Computed values

gaseous W(PF3)4 (name: tetrakis(trifluorophosphine)tungsten) was studied in ωB97M-V//ωB97X-D3(BJ), where its RMS radius of the excess-electron orbital in the relaxed anion equals 2.0 Å.